First-principles data

According to r2SCAN, LaAuSn (P6₃mc, No. 186) ((0001) in-plane biaxial strain of +2%) has a total energy per atom referenced to zero strain of 7.858 meV per atom and a mean in-plane stress σ∥ (positive = tensile) of 2.368 GPa.